When a neutral vacancy on the Hg sublattice (VHg) in Hg$_{4}$TeS$_{3}$ (space group P$\bar{4}$3m) (32-atom cell) is calculated with LAK, the calculated gap between filled and empty levels is 0.000 eV.

We ran r2SCAN meta-GGA on a neutral vacancy on the S sublattice (VS) (site 3 of 3) in Pb$_{4}$SnS$_{5}$ (space group Immm) (30-atom cell) and found that its calculated gap between filled and empty levels is 0.197 eV.

We ran DFT (PBEsol) on Si$_{2}$GeSn (space group P$\bar{4}$m2) (under +2.4% of biaxial strain in the (001) plane) and found that its calculated gap between filled and empty levels is 0.030 eV.

We ran DFT-LDA on a C dopant on a N site (CN) (site 1 of 6) in Ga$_{2}$AlN$_{3}$ (space group P3m1) (16.7% C) and found that its calculated gap between filled and empty levels is 0.000 eV.

We ran DFT-LDA on the neutral V_{Te} defect (site 6 of 6) in Mo4SSeTe6 (space group P3m1, No. 156) (36 atoms/cell) and found that its calculated gap between filled and empty levels is 0.000 eV.

When a Bi dopant on a Mo site (BiMo) in WMoS$_{4}$ (space group P$\bar{3}$m1) (1 in 8) is calculated with DFT-LDA, the calculated gap between filled and empty levels is 0.000 eV.

When a Sb dopant on a Cd site (SbCd) in CdZnS$_{2}$ (space group P3m1) (25% Sb) is calculated with HSEsol, the calculated gap between filled and empty levels is 0.000 eV.

We ran rev-vdW-DF2 on a Sb dopant on a S site (SbS) (3-fold site) in bismuth sulfide (Bi$_{2}$S$_{3}$) (space group R$\bar{3}$m) (4.76% Sb) and found that its calculated gap between filled and empty levels is 0.000 eV.